galena (lead sulfide), substitutional Sc impurity at the Pb site
functional: r²SCAN+rVV10
Bader charge of the Sc atom (defect charge +1): 1.88 e

5-fold site on the ScF3(100) surface, top Sc atom (originally bonded to 5 F) carrying 3 OiPr (the surface has 3 F fewer), 1.62 nm² supercell
functional: r²SCAN+rVV10
remark: a state may be metastable; includes a rearrangement of the surface
Bader charge of the Sc atom: 2.16 e
total Bader charge of the ligands: -1.89 e
outward displacement of the Sc atom: 1.96 Å
length of the Sc atom's shortest bond to the surface: 2.12 Å
number of the Sc atom's remaining bonds to the surface: 2

orthorhombic germanium selenide, substitutional Sc impurity at the Ge site
functional: r²SCAN+rVV10
Bader charge of the Sc atom (defect charge +1): 1.76 e
Bader charge of the Sc atom (defect charge -1): 1.67 e

tetragonal lead titanate (P4mm), substitutional Sc impurity at the Pb site
functional: r2SCAN meta-GGA
Bader charge of the Sc atom (defect charge +1): 2.12 e